PbSi5Ge6 in C2
functional: DFT-PBE
cell volume per atom: 23.5 Å^3/atom